According to LDA, KNa2H3 [Immm] has an average volume per atom of 15.9 Å^3/atom. According to HSE06, Mg$_2$Cd$_2$BeSe$_5$ [Imm2] has an average volume per atom of 25.2 Å^3/atom. According to rev-vdW-DF2, HfTiOS [P6$_3$mc] has an average volume per atom of 13.1 Å^3/atom. At the HSE06 level, KNa$_4$F$_5$ [R-3m] shows an average volume per atom of 13.7 Å^3/atom.